formula & case & theory & remark & wave number (harmonic) [cm⁻¹] & ω_harm (D in place of H) [cm⁻¹] \\
\hline
low-cristobalite SiO2(101) (single-silanol coverage: 4.9 nm⁻²) & band of the Si-O stretch of OH bonded to Hf and Si (one mode per cell) at the reacting site after the step O-HfCl3* + HCOOH → O-HfCl2(O2CH)* + HCl (earlier: HfCl4 binds at O-H and loses Cl as HCl), 1.6 nm² supercell & r²SCAN+rVV10 & such values missed their lab check in r2SCAN+rVV10; the product may have lower forms & 818 & 800 \\